{"compound": "Li6Pt2N3", "space_group": "Amm2, orthorhombic", "method": "r2SCAN meta-GGA", "elongation ratio of the Wulff shape": 3.08, "flatness of the Wulff polyhedron": 1.03, "Wulff area fraction of the main facet family [%]": 45, "average surface energy of the equilibrium crystal shape [J m⁻²]": 0.67, "E_f of a 5 nm nanoparticle [eV per atom]": -0.369, "sphericity (Wulff construction)": 0.80}
{"compound": "BaCr2O4", "space_group": "Pmmn, orthorhombic", "method": "r2SCAN meta-GGA", "elongation ratio of the Wulff shape": 1.03, "flatness of the Wulff polyhedron": 1.06, "Wulff area fraction of the main facet family [%]": 33, "average surface energy of the equilibrium crystal shape [J m⁻²]": 1.15, "E_f of a 5 nm nanoparticle [eV per atom]": -2.505, "sphericity (Wulff construction)": 0.922}
{"compound": "GaCrO3", "space_group": "C2/c, monoclinic", "method": "r2SCAN meta-GGA", "elongation ratio of the Wulff shape": 1.002, "flatness of the Wulff polyhedron": 1.38, "Wulff area fraction of the main facet family [%]": 24, "average surface energy of the equilibrium crystal shape [J m⁻²]": 1.55, "E_f of a 5 nm nanoparticle [eV per atom]": -2.119, "sphericity (Wulff construction)": 0.92}
{"compound": "Ti4Co4Ge7", "space_group": "I4/mmm", "method": "r2SCAN meta-GGA", "elongation ratio of the Wulff shape": 1.04, "flatness of the Wulff polyhedron": 1, "Wulff area fraction of the main facet family [%]": 20, "average surface energy of the equilibrium crystal shape [J m⁻²]": 1.74, "E_f of a 5 nm nanoparticle [eV per atom]": -0.260, "sphericity (Wulff construction)": 0.98}
{"compound": "Hf3CN2", "space_group": "Immm, orthorhombic", "method": "r2SCAN meta-GGA", "elongation ratio of the Wulff shape": 1.01, "flatness of the Wulff polyhedron": 1.02, "average surface energy of the equilibrium crystal shape [J m⁻²]": 1.81, "E_f of a 5 nm nanoparticle [eV per atom]": -1.486, "sphericity (Wulff construction)": 0.82}
{"compound": "delafossite CoPtO2", "method": "r2SCAN+rVV10", "elongation ratio of the Wulff shape": 1.53, "flatness of the Wulff polyhedron": 1, "Wulff area fraction of the main facet family [%]": 71, "average surface energy of the equilibrium crystal shape [J m⁻²]": 2.169, "E_f of a 5 nm nanoparticle [eV per atom]": -0.932, "sphericity (Wulff construction)": 0.88}
{"compound": "GdVO4", "space_group": "I41/amd", "method": "r2SCAN meta-GGA", "elongation ratio of the Wulff shape": 1.76, "flatness of the Wulff polyhedron": 1, "Wulff area fraction of the main facet family [%]": 66, "average surface energy of the equilibrium crystal shape [J m⁻²]": 0.76, "E_f of a 5 nm nanoparticle [eV per atom]": -3.158, "sphericity (Wulff construction)": 0.84}
{"compound": "Mn2FeTaO6", "space_group": "R3, rhombohedral", "method": "r2SCAN+U", "elongation ratio of the Wulff shape": 1}
{"compound": "Nd2W2C3", "space_group": "C2/m", "method": "r2SCAN meta-GGA", "elongation ratio of the Wulff shape": 1.28, "flatness of the Wulff polyhedron": 1.025, "Wulff area fraction of the main facet family [%]": 50, "average surface energy of the equilibrium crystal shape [J m⁻²]": 1.68, "E_f of a 5 nm nanoparticle [eV per atom]": -0.059, "sphericity (Wulff construction)": 0.89}
{"compound": "CdIn2GeN4", "space_group": "I-42m, tetragonal", "method": "r2SCAN+rVV10", "elongation ratio of the Wulff shape": 1, "flatness of the Wulff polyhedron": 1.114, "Wulff area fraction of the main facet family [%]": 34, "average surface energy of the equilibrium crystal shape [J m⁻²]": 1.83, "E_f of a 5 nm nanoparticle [eV per atom]": 0.063, "sphericity (Wulff construction)": 0.93}
{"compound": "Nd3Co13B2", "space_group": "P6/mmm, hexagonal", "method": "r2SCAN meta-GGA", "elongation ratio of the Wulff shape": 1.092, "flatness of the Wulff polyhedron": 1, "average surface energy of the equilibrium crystal shape [J m⁻²]": 1.88, "E_f of a 5 nm nanoparticle [eV per atom]": 0.111, "sphericity (Wulff construction)": 0.97}
{"compound": "Dy4HgSe2", "space_group": "Cmcm", "method": "r2SCAN+rVV10", "elongation ratio of the Wulff shape": 1.04, "flatness of the Wulff polyhedron": 1.056, "Wulff area fraction of the main facet family [%]": 47, "average surface energy of the equilibrium crystal shape [J m⁻²]": 1.06, "E_f of a 5 nm nanoparticle [eV per atom]": -1.151, "sphericity (Wulff construction)": 0.91}
{"compound": "Ac4GeSe3", "space_group": "I4/mmm, tetragonal", "method": "r2SCAN+rVV10", "elongation ratio of the Wulff shape": 1.02, "flatness of the Wulff polyhedron": 1, "average surface energy of the equilibrium crystal shape [J m⁻²]": 0.74, "E_f of a 5 nm nanoparticle [eV per atom]": -1.727}
{"compound": "ZnWO4", "space_group": "P2/c, monoclinic", "method": "r2SCAN+U+rVV10", "elongation ratio of the Wulff shape": 1.09, "flatness of the Wulff polyhedron": 1.51, "Wulff area fraction of the main facet family [%]": 22, "average surface energy of the equilibrium crystal shape [J m⁻²]": 0.96, "E_f of a 5 nm nanoparticle [eV per atom]": -2.013, "sphericity (Wulff construction)": 0.911}
{"compound": "Zr2CoAs", "space_group": "P21/m", "method": "r2SCAN meta-GGA", "elongation ratio of the Wulff shape": 1.03, "flatness of the Wulff polyhedron": 1.02, "Wulff area fraction of the main facet family [%]": 28.7, "average surface energy of the equilibrium crystal shape [J m⁻²]": 1.57, "E_f of a 5 nm nanoparticle [eV per atom]": -0.595, "sphericity (Wulff construction)": 0.92}
{"compound": "Bi4Si3O12", "space_group": "I-43d, cubic", "method": "r2SCAN+rVV10", "elongation ratio of the Wulff shape": 1, "flatness of the Wulff polyhedron": 1, "average surface energy of the equilibrium crystal shape [J m⁻²]": 1.05, "E_f of a 5 nm nanoparticle [eV per atom]": -2.111, "sphericity (Wulff construction)": 0.948}
{"compound": "FeNi8", "space_group": "I4/mmm, tetragonal", "method": "r2SCAN meta-GGA", "elongation ratio of the Wulff shape": 1.007, "flatness of the Wulff polyhedron": 1, "Wulff area fraction of the main facet family [%]": 58, "average surface energy of the equilibrium crystal shape [J m⁻²]": 2.37, "E_f of a 5 nm nanoparticle [eV per atom]": 0.140, "sphericity (Wulff construction)": 0.94}
{"compound": "Y2Co3Al", "space_group": "R-3m, rhombohedral", "method": "r2SCAN meta-GGA", "elongation ratio of the Wulff shape": 1, "flatness of the Wulff polyhedron": 1.057, "Wulff area fraction of the main facet family [%]": 30, "average surface energy of the equilibrium crystal shape [J m⁻²]": 1.45, "E_f of a 5 nm nanoparticle [eV per atom]": -0.024, "sphericity (Wulff construction)": 0.97}
{"compound": "Zr5C3As2", "space_group": "R-3m, rhombohedral", "method": "r2SCAN meta-GGA", "elongation ratio of the Wulff shape": 1.3, "flatness of the Wulff polyhedron": 1, "Wulff area fraction of the main facet family [%]": 50, "average surface energy of the equilibrium crystal shape [J m⁻²]": 1.659, "E_f of a 5 nm nanoparticle [eV per atom]": -0.903, "sphericity (Wulff construction)": 0.91}
{"compound": "Ge5Se6", "space_group": "C2/m", "method": "r2SCAN+rVV10", "elongation ratio of the Wulff shape": 1.01, "flatness of the Wulff polyhedron": 1.05, "Wulff area fraction of the main facet family [%]": 15, "average surface energy of the equilibrium crystal shape [J m⁻²]": 0.319, "E_f of a 5 nm nanoparticle [eV per atom]": -0.114, "sphericity (Wulff construction)": 0.95}
{"compound": "La3Si2O", "space_group": "C2/c, monoclinic", "method": "r2SCAN meta-GGA", "elongation ratio of the Wulff shape": 1.05, "flatness of the Wulff polyhedron": 1.14, "Wulff area fraction of the main facet family [%]": 26, "average surface energy of the equilibrium crystal shape [J m⁻²]": 0.796, "E_f of a 5 nm nanoparticle [eV per atom]": -1.346, "sphericity (Wulff construction)": 0.95}
{"compound": "orthorhombic LaTiO3", "method": "r2SCAN meta-GGA", "elongation ratio of the Wulff shape": 1.02, "flatness of the Wulff polyhedron": 1.02, "average surface energy of the equilibrium crystal shape [J m⁻²]": 1.244, "E_f of a 5 nm nanoparticle [eV per atom]": -3.398, "sphericity (Wulff construction)": 0.94}
{"compound": "K2BeSe2", "space_group": "Ibam, orthorhombic", "method": "r2SCAN+rVV10", "elongation ratio of the Wulff shape": 1.11, "flatness of the Wulff polyhedron": 1.18, "Wulff area fraction of the main facet family [%]": 26, "average surface energy of the equilibrium crystal shape [J m⁻²]": 0.344, "E_f of a 5 nm nanoparticle [eV per atom]": -1.168, "sphericity (Wulff construction)": 0.91}
{"compound": "Ti8Nb2Os", "space_group": "C2/m, monoclinic", "method": "r2SCAN meta-GGA", "elongation ratio of the Wulff shape": 1.07, "flatness of the Wulff polyhedron": 1.03, "Wulff area fraction of the main facet family [%]": 14.6, "average surface energy of the equilibrium crystal shape [J m⁻²]": 2.12, "E_f of a 5 nm nanoparticle [eV per atom]": 0.149, "sphericity (Wulff construction)": 0.96}